According to rev-vdW-DF2, the fragmentation of surface-bound Co(CO)₃(NO) into Co(CO)₃ and NO adsorbates on Si-terminated CoSi₂(111) after preadsorption of 5.4 × 10¹⁴ N atoms/cm² (surface cell area 1.12 nm²) (remark: this method missed its lab check on clean surfaces' barriers; the layer has a lower arrangement that the search missed; the barrier may be too high, as the path starts above the reactants' lowest state; the saddle has no imaginary mode on a rigid slab; the surface itself rearranges; the layer rearranges into a higher form than its reference, and a lower one may exist; may include a further rebuilding of the surface; the layer is metastable; the clean surface's value is doubtful; it binds differently on the clean surface) has a change in transition-state energy from the clean surface, with both energies relative to the gas of -1.04 eV.
According to rev-vdW-DF2//r2SCAN+rVV10, F-for-OH exchanged Si(111) (7.8 per nm²) starting from one OH on every top Si (1.15 nm² surface cell) (remark: r2SCAN+rVV10 missed its lab check on level shifts) has an E_vac(modified) − E_vac(unmodified), each relative to the potential deep in the slab of 2.19 eV.
According to r2SCAN on r2SCAN+rVV10 geometries, a surface Ge atom (bonded to 3 Ge, and to Zr of the adsorbate; 0.2 Å above the adsorbate-free surface's top heavy atom) beside the adsorbed product of the step Ge-H* + Zr(NMe2)4 → Ge-Zr(NMe2)3* + HNMe2 on 2×1-reconstructed Ge(100) slab with both atoms of every dimer singly H-terminated (adsorption density 0.78 nm⁻²) (remark: the product may have lower forms) has a ground-state q_Bader(Ge) of -0.32 e and a Bader atomic charge q(Ge) in the core-hole final state, hole charge counted of -0.56 e.
At the LAK on r2SCAN geometries level, an O atom (bonded to 1 In and 3 Zn; 3.37 Å from the defect) at an O vacancy (charge +2; the missing O was bonded to 1 In and 2 Zn; nearest metals Zn at 2.2 Å, In at 2.2 Å, Zn at 2.2 Å, Zn at 2.5 Å and Zn at 2.8 Å) in amorphous In-Zn oxide (In:Zn = 1:3) (remark: such values missed their lab check; a learned potential made the glass) shows a ¹⁷O quadrupole coupling constant (C_Q) of -1.60 MHz.
According to harmonic transition-state theory on r2SCAN+rVV10//rev-vdW-DF2, the reaction AlCpI* → AlI* + (Cp)* on Al/Ir-terminated IrAl(110) (remark: the same calculation in rev-vdW-DF2 missed its lab check on barriers; an adsorbate's ring lies on the surface, and has nearly left its metal; DFT didn't follow the whole path) has a lg(k_fwd/s⁻¹) at 200 °C of 3.3, a lg(k_fwd/s⁻¹) at 300 °C of 5.3 and a lg(k_fwd/s⁻¹) at 400 °C of 6.7.
According to r2SCAN+rVV10 with HSE06 band edges + a hydrogenic model with r2SCAN's band mass, a Li interstitial in B1 lead sulfide (remark: a lower state may be missing; spin-orbit coupling matters here, and is left out; this method missed its lab check) has an ε(+/0) − E_v of 0.80 eV and an E_c − ε(+/0) of 0.00 eV.
At the DFT (r2SCAN) level, a Ga atom (bonded to 4 O; 3.91 Å from the defect) at an O vacancy (charge 0; the missing O was bonded to 3 Ga; nearest metals Ga at 1.6 Å, Ga at 1.7 Å, Ga at 2.1 Å, Zn at 2.8 Å and Ga at 3.0 Å) in amorphous oxide of Ga and Zn in the atomic ratio 5:1 (remark: not checked against measurements; a learned potential made the glass; with the core hole its sign may differ) shows a Ga 1s binding energy shift without final-state effects, relative to the Ga average in the defect-free film of -0.11 eV and a ΔE_B(Ga 1s, initial state) with respect to the same site in the defect-free cell of -0.12 eV.
According to PBEsol ΔSCF on r2SCAN geometries, Na on Mg's site next to a vacancy of O in MgO (Fm-3m) (charge +1, atom: O with 5 Mg at 2.01 to 2.09 Å and 1 Na at 2.17 Å, 2.2 Å from the defect) (remark: such values missed their lab check) has an O 1s BE shift vs. pristine crystal of -0.13 eV.
According to PBEsol on HSE06 geometries, the Ge-C pair (Ge_Zr–C_O) in monoclinic zirconia (P2₁/c) (charge +1, spin 1/2, on the O site with 4 Zr at a mean 2.21 Å, about C1 symmetry, nucleus: Zr with 7 O at 2.02 to 2.33 Å, 3.24 Å from the atom with the most spin) (remark: this charge is never the stable one; the isotropic part is numerically unsure by about 3 MHz; the isotropic part lacks core polarization) has a ⁹¹Zr isotropic hyperfine coupling constant of -9.13 MHz.
At the RPBE ΔSCF on r2SCAN+rVV10 geometries level, a C atom (bonded to O and 2 C; one of 2 alike) of intact adsorbed acetylacetone (enol) on Ru(0001)-(2×2) with 0.25 ML of O in hcp sites (adsorption density 0.99 nm⁻²) (remark: not checked against measurements) shows a core-level C 1s binding-energy shift (relative to C bonded to O and 2 C in gaseous Hacac, C-O 1.25 Å, C-C 1.43 to 1.50 Å, after adding the adsorbate-free surface's work function) of -1.91 eV.
At the DFT (LDA) level, Li and Si co-doped wurtzite GaN (2.08% and 4.17% of cation sites, respectively) (stress-free, one Ga₄₅Si₂LiN₄₈ SQS, homogeneous ferroelectric reversal along the path through the layered-hexagonal nonpolar reference) (remark: not checked against measurements) shows a ferroelectric switching barrier of 463.1 meV per formula unit, an energy of the polarization-reversed state with respect to the starting state, for a fixed dopant arrangement of -0.1 meV per formula unit and a half the switched polarization along c of 137.3 μC/cm2.
According to ωB97M-V/SMD//B3LYP-D4, the reaction of HF with Ge(OH)₃–OGe(OH)₃ (model compound for GeO₂) that cleaves the Ge–O linkage in aqueous solution (explicit solvation by 6 further H2O, 1 mol dm⁻³ etchant, by an associative mechanism) (remark: this method missed its lab check) has an electronic energy ΔE of the product complex referenced to the free reactants of -73.6 kJ/mol.
According to HSE06 ΔSCF on r2SCAN+rVV10 geometries, a surface Zn atom (bonded to 5 O; 3.2 Å below the adsorbate-free surface's top heavy atom) beside the adsorbed product of the step O-H* + O-AlMeCl* → (O)2AlCl* + CH4 (earlier: AlMe2Cl monomer binds at O-H and loses Me as CH4) on InGaZnO₄ (amorphous, 6.9 surface OH per nm²) (adsorption density 0.86 nm⁻²) (remark: its lab check passed, but had no case like this; one small patch, and a learned potential made the glass; the surface is metastable, as it has a lower form; its calibration, in a metal, may not carry over; the product may have lower forms) has an E_B(Zn 2p3/2) (adsorbate-free surface E_vac = 0, calibrated to one experimental line) of 1026.18 eV.
According to HSE06 on r2SCAN geometries, an O atom (bonded to 1 In and 3 Zn; 3.58 Å from the defect) at interstitial H (charge -1; as a hydroxyl; nearest metals Zn at 2.5 Å, Zn at 2.7 Å, In at 2.8 Å, Zn at 2.8 Å and In at 3.1 Å) in amorphous In-Zn oxide (In:Zn = 1:2) (remark: such values missed their lab check; a learned potential made the glass; it may ionize in a larger cell; metals trap two of the electrons, and in HSE06 such forms are almost never as stable as charge +1; includes a lasting rearrangement of the glass) has a ¹⁷O quadrupole coupling constant (C_Q) of 0.96 MHz.
At the HISS level, defect complex of an oxygen vacancy and an added sulfur atom near the a-SiO₂/a-InGaZnO₄ heterointerface (z = 5.6 Å into amorphous SiO₂, with z = 0 at interface 1) (remark: one site in one model; includes a wider rearrangement of the stack; the same calculation in HSE06 missed its lab check) shows a (+2/+1) charge transition level above the a-InGaZnO₄ VBM of 1.51 eV.
According to hybrid DFT (HSE06), interstitial C near the interface of SiO₂ with the ±c faces of 4H-SiC (4.5 Å inside the a-SiO₂ layer, measured from interface 2 with the C-face (0001̄) of 4H-SiC, charge +2: bonded to 1 O + 1 Si, charge -2: bonded to 1 O + 2 Si) (remark: one site in one model; one charge is only metastable; includes a wider rearrangement of the stack; its rebonding leaves an atom further out short of a bond; involves a charge that breaks a bond of the interface's own; not converged with the cell's size; this method missed its lab check) has a (-1/-2) charge transition level above the VBM of 4H-SiC of 3.81 eV, a -1/-2 transition level below the CBM of 4H-SiC of -0.67 eV, a (-1/-2) charge transition level above the a-SiO₂ VBM of 5.99 eV and an E_C − E_t (-1/-2, a-SiO₂) of 1.48 eV.